According to r2SCAN+rVV10, Rb3CrH6 [Fm-3m] has an effective mass of electrons of 0.61 mₑ.
At the DFT-HSE06 level, the (010) surface of Sr2HfPbO6 [P21/c] (5.9 Å film) shows a calculated minimum direct band gap of 3.503 eV.
At the DFT-HSE06 level, the (10-10) surface of Pt5Al [P-62m] (16.6 Å film) (remark: doubtful: it includes the strain energy of another functional's geometry) shows a surface energy σ of 1.94 J m-2.
At the DFT-r2SCAN level, a neutral Cu vacancy (next to 6 Al, 3 Cu and 1 Ru) in RuCu4Al5 [Cm] (30 atoms/cell) shows a density of electronic states g(E) within roughly 0.4 eV on either side of the Fermi level of 0.334 states/eV per atom.
At the DFT-HSE06 level, a neutral Se vacancy (site 2 of 6) in Cd4SSe3 [Pm] (32 atoms/cell) shows an average nearest-neighbor outward relaxation at the defect site of -0.262 Å and a displacement d_max of the most displaced host atom of 0.743 Å.
At the DFT-PBEsol level, plutonium ditelluride (PuTe2) [P4/nmm] shows a total magnetic moment per atom of 1.71 μ_B/atom.
According to SCAN+rVV10, PuRh3 (111) [Pm-3m] (thickness t = 4.5 Å) has a density of electronic states g(E) within roughly 0.2 eV on either side of the Fermi level of 4.400 states/eV per atom.
According to DFT-r2SCAN, the (010) surface of Cr2B [Fddd] (7.3 Å film) has a mean nearest-neighbour distance of 2.080 Å, a geometric slab thickness excluding atomic radii of 6.300 Å and a min. internuclear distance of 1.941 Å.
According to DFT-PBEsol, the (10-10) surface of Sc4Rh2CoPd [R-3m] (5.2 Å film) has a surface energy σ of 1.79 J m-2.
At the DFT-r2SCAN level, Hf2GeSiO8 [C2] shows a unit cell dimension a of 6.760 Å, a b-axis length of 10.45 Å and a cell parameter along the c axis of 4.780 Å.
At the SevenNet-0 (machine-learned potential) level, the (110) surface of MgScNi [P4/mmm] (4.5 Å film) shows a surface energy σ of 0.99 J m-2.
At the DFT-r2SCAN level, neutral O at an interstitial site in Sc6AsP2Sb3 [C2/m] (36 atoms per supercell, pure elements as reference) shows an E_form of -1.79 eV.
According to HSE03, Fe3As (10-10) [P63/mmc] (thickness t = 4.3 Å) (remark: doubtful: it includes the strain energy of another functional's geometry) has a surface energy σ of 0.78 J m-2.
At the SevenNet-0 (machine-learned potential) level, Cu6Zn [R-3] shows a softest optical mode frequency at q = 0 (negative if unstable) of 114.6 cm^-1.
At the HISS level, G-phase MnAl12 shows a density of electronic states g(E) within roughly 0.4 eV on either side of the Fermi level of 0.204 states/eV per atom.
At the PET-OMAD-S (machine-learned potential) level, Hg2MgZn3SSe5 [Cm] shows a polycrystalline shear wave velocity of 1.819 km s⁻¹ and a Θ_D (elastic) of 209.7 K.